- Sn₆CuAu₅(100) slab (No. 12), slab thickness = 13.2 Å: DFT-PBEsol vacuum work function 4.66 eV
- BiSb(010) slab (No. 11), slab thickness = 13.4 Å: DFT-PBE vacuum work function 4.06 eV